Simulation summary

1. Cu1 La2 Li1 O2 S2 in P-4m2, tetragonal, (100) biaxial strain, ε = -0.8%: r2SCAN+D4 cell volume per atom 16.7 A^3/atom